Computed values

La2Bi4O9 (space group C2), (100) surface by r2SCAN+rVV10 → ionization energy 4.32 eV
Hf2(CN2)N2 (space group P-3m1), (01-11) surface by r2SCAN+rVV10 → ionization energy 5.76 eV
As3OSr3Ta (space group Pnma, No. 62), (001) face by r2SCAN → ionization energy 3.96 eV
B2KO6Ta (space group Pmn21, No. 31), (010) face by r2SCAN → ionization energy 6.65 eV